crystal	symmetry	case	method	remark	result
gaseous 1,2,4-triazole	-	N atom (bonded to C and N), in the isolated-molecule limit	all-electron r2SCAN ΔSCF on r2SCAN+rVV10 geometries	-	EB(N 1s) − EB(N 1s of N bonded to 3 H in gas-phase NH3) 0.28 eV
WC	P-6m2	S migration by the interstitial mechanism, at rest S takes a site of C and pushes that atom out	RPBE on rescaled r2SCAN geometries	not checked against measurements; the small cell strains the saddle, raising its energy; a lower path may have been missed	migration energy Em within the (001) plane excluding ZPE 4.02 eV; diffusion barrier in the (001) plane with r2SCAN zero-point correction 4.00 eV
Hf1 O4 Si1	I4_1/amd	(P_Si–B_Si) defect complex, charge 0, atom: B with 4 O at 1.50 to 1.51 Å, part of the defect	PBEsol ΔSCF on r2SCAN geometries	such values missed their lab check, which had only other elements	B 1s core-level shift with respect to B_Si in the -1 charge state 0.28 eV
clean Ir(111)	-	band of the umbrella of CH3 bonded to Pt (the higher in wavenumber of 2 such; one mode per cell) at the reacting site after the step Pt(MeCp)Me3 → C9H15Pt* + H* (Pt(MeCp)Me3 dissociates at a C-H bond of the ring's methyl), cell area 1.0 nm²	DFT (PBEsol)	such values missed their lab check in r2SCAN+rVV10; the product may have lower forms	harmonic wavenumber 1221 cm⁻¹